Computed values

We ran r2SCAN+rVV10 on the reaction Zr(OH)* + F* + H2O(g) → Zr(OH)2* + HF(g) at a top Zr atom (originally bonded to 6 F; already out on the surface, 6.4 Å from its lattice site) on fluorinated (-111) surface of monoclinic ZrO₂ with 18.0 F atoms per nm² (for a reconstructed variant of the surface, lateral cell area 1.33 nm²) (remark: not checked against measurements; a state may be metastable; includes a rearrangement of the surface; the surface has many rebuilt forms, and lower ones may exist; the surface is metastable, as it has a lower form) and found that its energy change on ligand uptake is 0.09 eV. We ran ωB97M-V//r2SCAN+rVV10 on the reaction Zr(NMe3)* + NMe3(g) → Zr(NMe3)2* at the added Zr atom (originally bonded to 6 F) on β-ZrF₄(100) decorated with a single ZrF₄ unit (surface area of 1.54 nm² per cell) (remark: not checked against measurements) and found that its energy change on ligand uptake is -1.19 eV.